Simulation summary

PBEsol+DMFT predicts that tantalum incorporated on the niobium sublattice in Hf₂NbSb (#123) (with 25% tantalum) has a maximum PM-phase persistent d-shell moment of 0.096 μB and a max. instantaneous d moment of 1.699 μB. PBEsol gives Sr2SiO4 (Fddd) a ΔE_f of -3.09 eV per atom. Experiment gives Sr2SiO4 (phase not stated) a formation enthalpy of -2304.5 kJ/mol (298 K).